Calculated properties

optB88-vdW run on Sn2WMoS8 (P3m1, trigonal) finished: enthalpy of formation = -0.51 eV per atom
r2SCAN meta-GGA run on TaMoIrPt (Pmmm, orthorhombic) finished: enthalpy of formation = -0.55 eV per atom